WC gives Cu4SnSiSe2Te4 [Cm] (remark: doubtful: it includes the strain energy of another functional's geometry) an energy of mixing from Cu2SiSeTe2 and Cu2SnSeTe2 in the Cmc21 structure of 2.564 meV/atom.